| Crystal | System | Functional | Remark | Result |
|---|---|---|---|---|
| SiH(CH3)2* → Si(CH3)2* + H* on Mo(110) | - | rev-vdW-DF2 | not checked against measurements | reaction energy (each species adsorbed separately) -0.13 eV |
| the reaction N2H4* → NH2NH* + H* on Ru(0001) precovered with 1.9 (Cp) per nm² | 1.59 nm² cell | r²SCAN+rVV10//rev-vdW-DF2 | not checked against measurements | reaction energy (each species adsorbed separately) -0.90 eV |
| N2* → 2 N* on NH-precovered Ir(111) (7.8 NH/nm²) | supercell area of 1.03 nm² | RPBE//rev-vdW-DF2 | not checked against measurements; the layer rearranges into a higher form than its reference, and a lower one may exist | reaction energy (each species adsorbed separately) 1.99 eV |
| Si0.5Ge0.5(100)-(2×1) with one H per dimer atom | etch step H(g) → H (on its neighbour Si), with the surface's Ge-Si parted (the first reaction of H• near the Ge-Si dimer bond of (*Si)2(*SiH)GeH), bonded neighbors of one Si in the initial state: H (1.49 Å), Ge (2.38 Å), Ge (2.39 Å), Ge (2.44 Å), lateral cell area 1.22 nm² | HSE06-D3(BJ)//r²SCAN+rVV10 with a ωB97M-V cluster correction | not checked against measurements; one random arrangement of the alloy | reaction energy (from the separated reactants to the product) -1.23 eV |
| amorphous HfO2 with 6.7 OH per nm² | reaction O-H* + Hf(MeCp)2Me2 → O-Hf(MeCp)2Me* + CH4 (Hf(MeCp)2Me2 = dimethylbis(methylcyclopentadienyl)hafnium) at a full inhibitor layer of aniline (bound by aniline + OH* → C6H6N* + H2O; 4.2 per nm²), less one molecule per cell,, 1.19 nm² cell | r²SCAN+rVV10 | not checked against measurements; a surface atom is drawn up, over an unknown barrier; one patch of a glass that a learned potential made | reaction energy (from the separated reactants to the adsorbed products) -0.18 eV; reaction energy (from the separated reactants to the separated products) -0.29 eV |
| formation of CH3CC* and an adsorbed hydrogen atom from CH3CCH* on silicon-terminated C49-type TiSi2(021) (Miller indices for a < c < b) | - | rev-vdW-DF2 | not checked against measurements | reaction energy (each species adsorbed separately) 0.02 eV |
| reaction Ti(N(CH3)2)2Cl* + AlH(CH3)2Cl* → TiH(N(CH3)2)2Cl* + Al(CH3)2Cl* on Al-terminated Al3Ti(110) | - | optB88-vdW//rev-vdW-DF2 | this method puts whole depositions too far uphill; an adsorbate has partly split | reaction energy (each species adsorbed separately) -0.10 eV |
| reaction Rh(chd)* + O* → Rh(cyclo[CH2CHCHCHCHCH])* + OH* on Rh(211) | chd: 1,3-cyclohexadiene | rev-vdW-DF2 | this method puts whole depositions too far uphill | reaction energy (each species adsorbed separately) -0.56 eV |
| dried amorphous SiO2, with strained, exposed Si and 1.4 free OH per nm² | reaction O-H* + B2H6 → O-B2H5* + H2, 1.45 nm² cell | optB88-vdW//r²SCAN+rVV10 | not checked against measurements; one patch of a glass that a learned potential made; other bonds change too; the slab has a lower form | reaction energy (from the separated reactants to the separated products) -0.68 eV |
| splitting of SiF2(CH3)2* into co-products SiF2CH3* and CH3* on the (110) face of tungsten | - | RPBE//rev-vdW-DF2 | not checked against measurements | reaction energy (each species adsorbed separately) -0.64 eV |
| Langmuir–Hinshelwood step MoI* + H* → Mo* + HI* on Si-terminated tetragonal MoSi2(112) | - | RPBE//rev-vdW-DF2 | this method puts whole depositions too far uphill | reaction energy (each species adsorbed separately) 2.55 eV |
| splitting of surface-bound Zn(C2H5) into one zinc adatom and adsorbed C2H5 on the (111) face of copper | - | optB88-vdW//rev-vdW-DF2 | this method puts whole depositions too far uphill | reaction energy (each species adsorbed separately) 0.61 eV |